We ran evGW0@PBEsol on ordered In$_{0.25}$Al$_{0.75}$N (P3m1) and found that its theoretical smallest direct gap is 2.796 eV.
We ran B1WC on InGaAlN3 (P3m1) (-1% biaxial strain in the (11-20) plane) and found that its theoretical smallest direct gap is 1.945 eV.
When Sr$_2$Ca$_4$TeSe$_5$ (C2) ([100]–[010] shear strain: +3.38%) is calculated with DD-r2SCANH, the theoretical smallest direct gap is 4.019 eV.
When hexagonal BaBr$_2$ (P$\bar{6}$2m) (under uniaxial strain of +1.5% in the [1$\bar{1}$00] direction) is calculated with PBE0, the theoretical smallest direct gap is 5.639 eV.
We ran optPBE-vdW on LiTiRuBi (F$\bar{4}$3m) and found that its theoretical smallest direct gap is 0.828 eV.
When spinel ZnGa$_2$O$_4$ (Fd$\bar{3}$m) (at a pressure of 3 GPa) is calculated with HSE06, the theoretical smallest direct gap is 4.671 eV.
When thortveitite-type In$_2$Ge$_2$O$_7$ ((001) biaxial strain, ε = +0.5%) is calculated with r2SCAN0, the theoretical smallest direct gap is 4.964 eV. In experiments on unstrained In2Ge2O7 (C2/m), the band gap is 4.43 eV.
When RbAlSe$_2$ (I4/mcm) is calculated with DD-r2SCANH, the theoretical smallest direct gap is 4.757 eV.